* clean Cu(111) surface, tetraisopropoxohafnium adsorbed on a full inhibitor layer of acetic acid (bound by AcOH → C2H3O2* + ½ H2; 6.7 per nm²), less one molecule per cell,, 1.48 nm² cell, gas at 10 Pa: transition-state theory on rev-vdW-DF2//r²SCAN+rVV10 (remark: not checked against measurements; with estimated vibrations) log10(equilibrium coverage) of the molecularly adsorbed species at 250 °C, as a fraction of sites and with reactions neglected -10.0
* hydroxylated hexagonal La2O3(0001) (10.0 OH/nm²), bis(ethylcyclopentadienyl)ruthenium adsorbed on a full inhibitor layer of aniline (bound by aniline + OH* → C6H6N* + H2O; 3.3 per nm²), less one molecule per cell,, 1.20 nm² cell, gas at 10 Pa: transition-state theory on ωB97M-V//r²SCAN+rVV10 (remark: not checked against measurements; the slab has a lower form; the surface has many forms, and lower ones may exist; with estimated vibrations) log10(equilibrium coverage) of the molecularly adsorbed species at 250 °C, as a fraction of sites and with reactions neglected -4.2
* OH-terminated a-MoO3 (4.1 OH/nm²) as a model for molybdenum native oxide, H2O adsorbed on a full inhibitor layer of bis(dimethylamino)dimethylsilane (bound by SiMe2(NMe2)2 + H* → SiC4H12N* + C2H7N; 2.0 per nm²), 1.46 nm² cell, gas at 10 Pa: transition-state theory on rev-vdW-DF2//r²SCAN+rVV10 (remark: r2SCAN+rVV10 missed its lab check on layers' densities and losses; one patch of a glass that a learned potential made) log10(equilibrium coverage) of the molecularly adsorbed species at 250 °C, as a fraction of sites and with reactions neglected -5.7
* amorphous WO3 with 4.1 OH per nm² (a model of tungsten's native oxide), carrying the product of O-H* + MoCp2H2 → O-MoH2(C5H5)* + CpH, H2 adsorbed, 1.46 nm² cell, gas at 10 Pa: transition-state theory on r²SCAN+rVV10 (remark: not checked against measurements; one patch of a glass that a learned potential made) log10(equilibrium coverage) of the molecularly adsorbed species at 250 °C, as a fraction of sites and with reactions neglected -8.1
* bare TiN(100), Mo(CO)6 adsorbed on a full inhibitor layer of isopropanol (bound by iPrOH → C3H7O* + ½ H2; 5.0 per nm²), 1.78 nm² cell, gas at 10 Pa: transition-state theory on r²SCAN+rVV10 (remark: not checked against measurements; its electronic state is in doubt; with estimated vibrations) log10(equilibrium coverage) of the molecularly adsorbed species at 250 °C, as a fraction of sites and with reactions neglected -9.7
* a-SiO2 with a surface OH coverage of 4.1 per nm², tris(cyclopentadienyl)lanthanum adsorbed on a full inhibitor layer of (dimethylamino)trimethylsilane (bound by SiMe3(NMe2) + H* → SiC3H9* + C2H7N; 2.8 per nm²), less one molecule per cell,, 1.45 nm² cell, gas at 10 Pa: transition-state theory on ωB97M-V//r²SCAN+rVV10 (remark: not checked against measurements; one patch of a glass that a learned potential made; the slab has a lower form; with estimated vibrations) log10(equilibrium coverage) of the molecularly adsorbed species at 250 °C, as a fraction of sites and with reactions neglected -2.9
* a-HfO2 with a surface OH coverage of 6.7 per nm², trimethylgallium adsorbed on a full inhibitor layer of butanethiol (bound by BuSH + OH* → C4H9S* + H2O; 3.3 per nm²), 1.19 nm² cell, gas at 10 Pa: transition-state theory on rev-vdW-DF2//r²SCAN+rVV10 (remark: not checked against measurements; one patch of a glass that a learned potential made; with estimated vibrations) log10(equilibrium coverage) of the molecularly adsorbed species at 250 °C, as a fraction of sites and with reactions neglected -7.8
* clean W(110) surface, dicarbonyl(methylcyclopentadienyl)(nitrosyl)molybdenum adsorbed on a full inhibitor layer of butanethiol (bound by BuSH → C4H9S* + ½ H2; 6.1 per nm²), 1.48 nm² cell, gas at 10 Pa: transition-state theory on r²SCAN+rVV10 (remark: not checked against measurements; with estimated vibrations) log10(equilibrium coverage) of the molecularly adsorbed species at 250 °C, as a fraction of sites and with reactions neglected -10.7
* a-Al2O3 with a surface OH coverage of 7.2 per nm², trimethylindium adsorbed on a full inhibitor layer of aniline (bound by aniline + OH* → C6H6N* + H2O; 4.5 per nm²), less one molecule per cell,, 1.11 nm² cell, gas at 10 Pa: transition-state theory on ωB97M-V//r²SCAN+rVV10 (remark: not checked against measurements; one patch of a glass that a learned potential made; the slab has a lower form; with estimated vibrations) log10(equilibrium coverage) of the molecularly adsorbed species at 250 °C, as a fraction of sites and with reactions neglected -4.7
* θ-TaN(0001) bearing a full NH overlayer in the N sites of the following layer, (dimethylamino)trimethylsilane adsorbed, 0.89 nm² cell, gas at 10 Pa: transition-state theory on r²SCAN+rVV10 (remark: not checked against measurements; a structure isn't fully relaxed) log10(equilibrium coverage) of the molecularly adsorbed species at 250 °C, as a fraction of sites and with reactions neglected -7.6
* clean Mo(110) surface, MoCl5 adsorbed on a full inhibitor layer of phenylphosphonic acid (bound by PhPO3H2 → PC6H6O3* + ½ H2; 2.0 per nm²), 1.54 nm² cell, gas at 10 Pa: transition-state theory on optB88-vdW//r²SCAN+rVV10 (remark: not checked against measurements; each molecule is taken to wait as the bound ion; the adsorbed precursor is ionized, so this holds only at about one per cell; with estimated vibrations) log10(equilibrium coverage) of the molecularly adsorbed species at 400 °C, as a fraction of sites and with reactions neglected 0.0
* wurtzite CoO(0001) with 5.7 bridging OH per nm² (a model of native cobalt oxide), tetrakis(dimethylamido)hafnium adsorbed on a full inhibitor layer of bis(dimethylamino)dimethylsilane (bound by SiMe2(NMe2)2 + H* → SiC4H12N* + C2H7N; 2.8 per nm²), less one molecule per cell,, 1.40 nm² cell, gas at 10 Pa: transition-state theory on HSE06-D3(BJ)//r²SCAN+rVV10 (remark: not checked against measurements; with estimated vibrations) log10(equilibrium coverage) of the molecularly adsorbed species at 250 °C, as a fraction of sites and with reactions neglected -7.9
* Si0.5Ge0.5(100):OH,H with OH on Si and H on Ge in each dimer, alternating sides along the row, MoCl5 adsorbed, 1.22 nm² cell, gas at 10 Pa: transition-state theory on optB88-vdW//r²SCAN+rVV10 (remark: not checked against measurements; one random arrangement of the alloy) log10(equilibrium coverage) of the molecularly adsorbed species at 250 °C, as a fraction of sites and with reactions neglected 0.0
* Si(100)-(2×1):OH,H (one pair per dimer, OH confined to one side of the dimer row), tricarbonyl(2,3-dimethylbutadiene)ruthenium adsorbed, 1.18 nm² cell, gas at 10 Pa: transition-state theory on HSE06-D3(BJ)//r²SCAN+rVV10 (remark: not checked against measurements) log10(equilibrium coverage) of the molecularly adsorbed species at 250 °C, as a fraction of sites and with reactions neglected -8.0
* hydroxylated rutile SnO2 (110) slab with 4.7 terminal OH/nm² and 4.7 bridging OH/nm², tricarbonyl(trimethylenemethane)ruthenium adsorbed on a full inhibitor layer of (dimethylamino)trimethylsilane (bound by SiMe3(NMe2) + H* → SiC3H9* + C2H7N; 2.3 per nm²), less one molecule per cell,, 1.29 nm² cell, gas at 10 Pa: transition-state theory on optB88-vdW//r²SCAN+rVV10 (remark: not checked against measurements; sensitive to the slab's thickness; with estimated vibrations) log10(equilibrium coverage) of the molecularly adsorbed species at 250 °C, as a fraction of sites and with reactions neglected -6.0
* bare Ru(0001), bis(ethylcyclopentadienyl)ruthenium adsorbed on a full inhibitor layer of benzenethiol (bound by PhSH → C6H5S* + ½ H2; 1.9 per nm²), 1.57 nm² cell, gas at 10 Pa: transition-state theory on optB88-vdW//r²SCAN+rVV10 (remark: not checked against measurements; with estimated vibrations) log10(equilibrium coverage) of the molecularly adsorbed species at 250 °C, as a fraction of sites and with reactions neglected -6.3
* a-InGaZnO4 with a surface OH coverage of 6.9 per nm², tetrakis(ethylmethylamido)hafnium adsorbed, 2.33 nm² cell, gas at 10 Pa: transition-state theory on r²SCAN+rVV10 (remark: not checked against measurements; includes a rearrangement of the surface; one patch of a glass that a learned potential made; the adsorbed molecule has a nearly broken bond; the slab has a lower form) log10(equilibrium coverage) of the molecularly adsorbed species at 250 °C, as a fraction of sites and with reactions neglected 0.0
* cobalt (0001) with 100% of its fcc hollows filled by adsorbed H, tricarbonyl(trimethylenemethane)ruthenium adsorbed, 0.84 nm² cell, gas at 10 Pa: transition-state theory on r²SCAN+rVV10 (remark: not checked against measurements; another reaction may be faster) log10(equilibrium coverage) of the molecularly adsorbed species at 250 °C, as a fraction of sites and with reactions neglected -8.8